{"formula": "amorphous-phase Ru₇₂Si₁₈N₁₀", "case": "rapidly cooled from the liquid state", "xc": "PBEsol", "remark": "a learned potential made the glass", "shortest N–N nearest-neighbor distance [Å]": 2.48, "d_min(N–Si) [Å]": 1.75, "d_min(N–Ru) [Å]": 1.87, "shortest Si–Si nearest-neighbor distance [Å]": 2.49, "d_min(Si–Ru) [Å]": 2.28, "shortest Ru–Ru nearest-neighbor distance [Å]": 2.38}